Calculated properties

When a top Al atom (originally bonded to 3 F and 3 O) carrying 3 CH3 (the surface has 3 F fewer) on fluorinated α-Al2O3(0001), with 10.2 F per nm² (in a rebuilt form of the surface, 1.37 nm² cell) is calculated with r2SCAN+rVV10 (remark: a state may be metastable; the surface has many rebuilt forms, and lower ones may exist), the outward shift of the Al atom is 0.69 Å.